crystal  case  theory  mean separation of the defect's nitrogen atom from 2 neighbouring carbon atoms [Å]
diamond (C)  complex formed by substitutional Al and substitutional N, Cs-symmetric defect, net charge -1  RPBE at r2SCAN's lattice  1.415